Calculated properties

zinc-blende SiGe, Hᵢ center, an ordered alloy, charge 0, spin 1/2, about C3v symmetry, nucleus: Ge with 4 Si at 2.40 to 2.42 Å, 4.0 Å from the atom with the most spin, mean of 3 alike by HSE06 (remark: this charge is never the stable one; probably depends on the cell's size; sensitive to the k-mesh; the isotropic part lacks core polarization) → ⁷³Ge isotropic HF parameter a -3.11 MHz, ⁷³Ge anisotropic hf coupling A_aniso (A∥ = A_iso + 2A_aniso) -1.79 MHz
Ti adatom on free-standing monolayer 2H-WSe₂ by dielectric-dependent range-separated hybrid r2SCAN (remark: the same atoms are lower as another defect; such values missed their lab check) → (+/0) donor level above the valence band 1.50 eV, (+/0) donor level below the conduction band 1.07 eV, (+1/0) transition level referenced to vacuum -4.26 eV, (0/−) acceptor level above the valence band 2.60 eV, (0/−) acceptor level below the conduction band -0.02 eV, (0/-1) transition level referenced to vacuum -3.17 eV
rutile TiO₂, V_Ti center, charge -1, spin 1/2, about C1 symmetry, nucleus: O with 1 O at 1.30 Å and 1 Ti at 2.24 Å, part of the defect and with the most spin by HSE06 (remark: this charge is never the stable one; the state is in doubt) → Fermi contact hyperfine coupling a_iso of ¹⁷O -50.5 MHz, b(¹⁷O) in A∥ = a + 2b -96.1 MHz, ¹⁷O quadrupolar coupling constant C_Q 15.8 MHz, η_Q 0.78, spin density integrated over the atom's Voronoi cell 0.555 electrons, N_s↑ − N_s↓ in the atom's PAW sphere 0.010 electrons
hydroxylated monoclinic ZrO2(-111), with 4.5 bridging OH per nm², reaction O-H* + Hf(MeCp)2Me2 → O-Hf(MeCp)2Me* + CH4 (Hf(MeCp)2Me2 = dimethylbis(methylcyclopentadienyl)hafnium), 1.33 nm² cell, gas at 10 Pa by transition-state theory on r2SCAN+rVV10 (remark: this method missed its lab check on sticking probabilities; a lower path may exist) → Arrhenius E_a of the reaction from the adsorbed state at 250 °C 0.40 eV, log10 of the pre-exponential factor for the reaction from the adsorbed state in s⁻¹ at 250 °C 11.6, log10 of the rate constant from the adsorbed state in s⁻¹ at 250 °C 7.7, common logarithm of the rate coefficient for the reverse process (per second) at 250 °C -8.7, log10 of the reaction probability at 250 °C -0.5